{"compound": "Ge on Hf's site in a stack of monoclinic HfO2(010) between Mo(110) electrodes with 5.6 more O per nm²", "system": "2.8 Å from the electrode's outer plane at interface 1, at a site bonded to 7 O, 9.4×10¹³ per cm²", "method": "HSE06", "remark": "one site in one model; includes another atom's leaving its site; another form of the defect shifts it differently; only its sign was checked against measurements", "change in the barrier to electrons at the gate electrode (positive when the effective work function goes up) [eV]": 0.40}
{"compound": "F interstitial in a monoclinic HfO2(010) stack sandwiched between TiN(001) electrodes, with 3.7 more O atoms per nm²", "system": "in the electrode, 2.3 Å from interface 1, 9.4×10¹³ cm⁻²", "method": "LAK", "remark": "one site in one model; the defect moves or rebonds away from this site; another form of the defect shifts it differently; only its sign was checked against measurements", "change in the barrier to electrons at the gate electrode (positive when the effective work function goes up) [eV]": -0.26}
{"compound": "interstitial B in an amorphous HfO2/amorphous SiO2 stack between TiN(001) electrodes with 1.7 extra O per nm²", "system": "1.5 Å from the electrode's outer plane at interface 1 (with the amorphous HfO2), 8.6×10¹³ per cm²", "method": "HSE06", "remark": "one site in one model; includes a wider rearrangement of the stack; only its sign was checked against measurements", "change in the barrier to electrons at the gate electrode (positive when the effective work function goes up) [eV]": -0.49}
{"compound": "extra F atom at an interstitial site in an amorphous SiO2 stack between TaN(001) electrodes, O-enriched by 4.0 per nm²", "system": "interface 1, 1.7 Å from the electrode's surface plane, 8.0×10¹³ /cm²", "method": "PBEsol", "remark": "one site in one model; only its sign was checked against measurements", "change in the barrier to electrons at the gate electrode (positive when the effective work function goes up) [eV]": 0.23}